DFT results

Crystal, Space group, System, Functional, Formation energy [eV]
InO4ScZn, No. 160, "neutral Sc-on-Zn antisite defect, supercell size: 28 atoms, reference: pure elements", SevenNet-l3i5+D3(BJ) (machine-learned potential), -4.25